First-principles data

With Boltzmann equation in r2SCAN+rVV10, we obtain for ordered Sn0.5Ge0.5Se (space group Pmc21, orthorhombic) a proportion of κ_L due to wave-like phonon tunnelling at 300 K (Boltzmann equation, r2SCAN) of 3.86 %, a κ_L anisotropy (max/min) at 300 K from the r²SCAN phonon BTE of 3.27, a smallest eigenvalue of the κ_L tensor at 300 K (r2SCAN-BTE) of 1.04 W/m·K, a r2SCAN BTE mode-averaged phonon linewidth normalized by frequency at 300 K of 1.83 % and an average lattice thermal conductivity at 300 K from the Boltzmann transport equation with r2SCAN of 1.97 W/m·K.

Calculations on CuLiO (space group I4/mmm, tetragonal) with r2SCAN yield a density ρ of 4.26 g/cm³ and a cohesive energy of 4.07 eV atom⁻¹.

With r2SCAN, we obtain for the (010) surface plane of Hf3CAs (space group Cmcm, orthorhombic) a surface energy γ of 1.6 J/m^2.

With G0W0@r2SCAN, we obtain for TiCs2Ge3O9 (space group P63/m, hexagonal) a calculated G0W0 direct quasiparticle gap of 5.85 eV.

With Meep, on r2SCAN+U+rVV10, we obtain for Mo2VO6 (space group P42/mnm, tetragonal) a wire-grid polarizer extinction ratio at 365 nm of 5.6 dB and a TM transmittance of the wire-grid polarizer at 365 nm of 84 %.

With HSE06, we obtain for Nd2C2S (space group C2/c, monoclinic) a volume per atom of 19 Å^3/atom.

With r2SCAN+rVV10, we obtain for ZrZn2Ge2 (space group P-3m1) a total magnetic moment per atom of 0.0 Bohr magnetons per atom.

With r2SCAN, we obtain for SnZrHf2N (space group Cmcm, orthorhombic) a formation energy from the elements of -1.0 eV atom⁻¹.

Calculations on CrBa3O6 (space group Cmc21, orthorhombic) with r2SCAN yield a volume per atom of 20 Å^3/atom.

Calculations on NiCaGe2 (space group Cmcm, orthorhombic) with r2SCAN yield an elastic shear modulus of 43 GPa and a tensile modulus of 110 GPa.

With Boltzmann equation in r2SCAN, with Be's mass set to 24.3, we obtain for chalcopyrite SnBeAs2 (space group I-42d, tetragonal) (temperature: 300, mass of: Be, mass: 24.3) a wave-like tunneling fraction of the lattice thermal conductivity at 300 K from the Boltzmann transport equation in r2SCAN with the mass of one element altered of 0.52 %, a four-phonon scattering fraction for heat-carrying modes at 300 K from the Boltzmann transport equation with r2SCAN and an altered atomic mass for one element of 7.7 %, a mean free path Λ_50 at which the normalized cumulative κ_lat reaches 0.5 (r²SCAN BTE, one element's mass modified, T = 300 K) of 220.6 nm, a κ_L along a at 300 K (BTE, r2SCAN, one element's mass modified) of 24.21 W/m·K, a κ_l,b (300 K, BTE, r2SCAN, mass substitution on one element) of 24.21 W/m·K and a c-axis lattice thermal conductivity at 300 K from the Boltzmann transport equation in r2SCAN with the atomic mass of one element altered of 21.72 W/m·K.

Calculations on Sr3UN4 (space group Fmm2) with r2SCAN yield a lattice contribution to the thermal conductivity along a at 300 K (Boltzmann transport, r2SCAN functional) of 4.93 W/m·K, a r2SCAN lattice thermal conductivity κ_L in the b direction at 300 K from the phonon Boltzmann equation of 6.51 W/m·K, a c-axis κ_lat at 300 K from first-principles Boltzmann transport (r²SCAN) of 4.07 W/m·K, a thermal-conductivity-weighted median phonon mean free path at 300 K from r2SCAN BTE calculations of 45.5 nm, a Tr(κ_L)/3 of the isotopically pure material at 300 K (BTE, r2SCAN functional) of 5.18 W/m·K and a four-phonon (4ph) share of scattering among the phonons responsible for heat transport at 300 K from the Peierls–Boltzmann equation in r2SCAN of 13.6 %.

With r2SCAN+rVV10, we obtain for CdSbAs (space group R3m, rhombohedral) a bulk modulus of 48 GPa.

Calculations on TlY3O6 (space group R-3) with r2SCAN yield an elastic shear modulus of 53 GPa and a tensile modulus of 141 GPa.

With Meep, on r2SCAN, we obtain for Al4Co5Ge (space group R-3m, rhombohedral) a dense L/S contrast of the mask of 97.8 % and a mask-induced best-focus difference between two pitches of 5.8 nm.

With Boltzmann equation in r2SCAN+U, we obtain for delafossite copper(I) gallium oxide a coherence fraction κ_C/κ_L at 300 K (r2SCAN+U, BTE) of 0.55 %, a κ_L,max/κ_L,min at 300 K from the r²SCAN+U phonon BTE of 1.63, a lowest directional κ_L at 300 K (r2SCAN+U, phonon BTE) of 23.21 W/m·K, an average phonon linewidth-to-frequency ratio at 300 K from the Boltzmann transport equation with r2SCAN+U of 1.89 %, a directionally averaged κ_L at 300 K (BTE, r2SCAN+U) of 28.07 W/m·K and a mean phonon thermal conductivity κ_ph at 300 K and 20 nm grain size calculated using r2SCAN with a Hubbard U correction of 7.82 W/m·K.